DFT results

Within HSE06-D3(BJ)//r2SCAN+rVV10 with a ωB97M-V cluster correction, the etch step (*O)2SiF2 + HF(g) + NH3(g) → (*O)SiF3 + *OH + NH3(g) (HF breaking the Si-O back bond, with NH3 as the proton's relay) on α-quartz SiO2(0001) surface with 9.7 F atoms/nm² (1.44 nm² cell) (remark: r2SCAN+rVV10 missed its lab check on barriers; a barrierless path may exist; a higher saddle may lie on the way; the saddle covers only a later part of the step) is found to have an activation barrier with respect to the path's initial configuration of 0.28 eV and a ΔE_TS vs. isolated reactants of -0.51 eV.